Simulation summary

We ran PBEsol ΔSCF on r2SCAN+rVV10 geometries on a Ti atom (bonded to 4 F, and to 3 O of the surface) of intact adsorbed TiF4 on clean α-Al2O3(0001) (0.73 nm⁻² coverage) (remark: not checked against measurements; partly dissociated, with a bond stretched by over 18%; less sure, as electrons probably drifted into a level that the hole pulls down; less sure for a transition metal in a compound) and found that its Ti 2p3/2 CLS relative to Ti coordinated to 4 F in an isolated TiF4 molecule is -2.99 eV.